{"formula": "Fe1 La1", "sg": "Fmmm, orthorhombic", "xc": "r2SCAN+rVV10", "magnetic moment per atom [Bohr magnetons per atom]": 0.0}
{"formula": "Ce1 Se2 Tl1", "sg": "R-3m, rhombohedral", "xc": "r2SCAN+rVV10", "magnetic moment per atom [Bohr magnetons per atom]": 0.0}
{"formula": "Ti2NiSb2", "sg": "P63/mmc", "xc": "r2SCAN", "magnetic moment per atom [Bohr magnetons per atom]": 0.0}
{"formula": "Mn2 Te6 Tl3 Zr1", "sg": "C2/m, monoclinic", "xc": "r2SCAN+rVV10", "magnetic moment per atom [Bohr magnetons per atom]": 0.8}
{"formula": "vanadium fluorophosphate", "sg": "P-1, triclinic", "xc": "r2SCAN+U", "magnetic moment per atom [Bohr magnetons per atom]": 0.1}
{"formula": "Br6 K1 Pu1 Sr1", "sg": "P-31c, trigonal", "xc": "r2SCAN+rVV10", "magnetic moment per atom [Bohr magnetons per atom]": 0.6}
{"formula": "CoV2Se4", "sg": "C2/m", "xc": "r2SCAN", "magnetic moment per atom [Bohr magnetons per atom]": 0.0}
{"formula": "As2 Fe1 K1 O7", "sg": "P-1, triclinic", "xc": "r2SCAN+U", "magnetic moment per atom [Bohr magnetons per atom]": 0.0}
{"formula": "C20H30F6FeP", "sg": "C2/m, monoclinic", "xc": "r2SCAN+rVV10", "magnetic moment per atom [Bohr magnetons per atom]": 0.0}
{"formula": "Co1 O4 Sr1 Y1", "sg": "C2, monoclinic", "xc": "r2SCAN+U", "magnetic moment per atom [Bohr magnetons per atom]": 0.0}
{"formula": "Al1 Y8", "sg": "I4/mmm, tetragonal", "xc": "r2SCAN", "magnetic moment per atom [Bohr magnetons per atom]": 0.0}
{"formula": "Ag1 B2 F8 Pd1", "sg": "C2/m, monoclinic", "xc": "r2SCAN", "magnetic moment per atom [Bohr magnetons per atom]": 0.1}